Computed values

Formula & System & Functional & Remark & Result \\
\hline
SiO₂ on Si₀.₇₅Ge₀.₂₅(110) coherently strained to Si & Si dangling bond (backed by three Si, a centre of the Pb family) near the interface, 0.7 Å into the Si0.75Ge0.25 from interface 2, total charge +1, reaction: Si-H + H in a bond of the channel → bare Si + H2 & r2SCAN + harmonic transition-state theory & one path at one site in one model; the H2 is bound to the site; only H's modes are counted; no tunnelling; the same calculation in HSE06 missed its lab check & k_f,H/k_f,D at 125 °C 2.2; k_f,H/k_f,D at 400 °C 1.7; hydrogen-to-deuterium isotope effect on the backward reaction rate at 125 °C 2.2; hydrogen-to-deuterium isotope effect on the backward reaction rate at 400 °C 1.9 \\
a regular Si-O bond near the interface of amorphous HfO2 on amorphous SiO2 & 1.3 Å into the amorphous SiO2 from interface 1, total charge 0, reaction: Si-O + a free H atom → Si• + H-O & r2SCAN + harmonic transition-state theory & one path at one site in one model; the bonds that change differ from those named; the path may cross electronic states; an end point may not be fully relaxed; more than one step, with one saddle converged; only H's modes are counted; no tunnelling; not checked against measurements & k_f,H/k_f,D at 125 °C 1.1; k_f,H/k_f,D at 400 °C 1.3 \\
near-interface oxygen vacancy in a-SiO₂/a-InGaZnO₄, structural model 2 & 1.8 Å into the amorphous SiO2 from interface 2, total charge +1, reaction: H in the O vacancy → the vacancy + H on a nearby anion & r2SCAN + harmonic transition-state theory & one path at one site in one model; only H's modes are counted; no tunnelling; not checked against measurements & k_f,H/k_f,D at 125 °C 2.5; k_f,H/k_f,D at 400 °C 1.9; hydrogen-to-deuterium isotope effect on the backward reaction rate at 125 °C 4.9; hydrogen-to-deuterium isotope effect on the backward reaction rate at 400 °C 2.7 \\